First-principles data

At the vdW-DF3-opt2 level, tetragonal BiOI in P4/nmm shows a computed band gap of 1.48 eV. As measured, it has a band gap of 1.8 eV (PbFCl type, approximate).

At the DFT code (r2SCAN, Freysoldt) level, three-coordinated O vacancy next to the Al dopant in the polar phase of HfO<sub>2</sub> (Δμ(O) = −2 eV) shows a depth of the first electron of 1.50 eV, a relaxation energy of the first electron of 1.08 eV and a binding energy of 1.17 eV.

At the VASP (PBEsol with hybrid band edges) level, Ge:Al (N_Al = 10^20.2 cm⁻³, T<sub>growth</sub> = 600 °C) shows a log10 of the holes per cm³ of 20.20 and an acceptor level of 0.00694 eV.

According to our DFT code (PBE), the ZrN-gated HfO<sub>2</sub>/SiO<sub>2</sub> bilayer (1.8 nm/0.7 nm) containing 1 cap-plane Zr and 1 second-plane C atoms plus 3 oxygen-plane and 4 contact-plane vacancies has a threshold voltage of 0.0604 V, a log10 of the gate leakage of -2.85 A/cm², an effective work function of 4.26 eV and a work of separation of 8.36 J/m².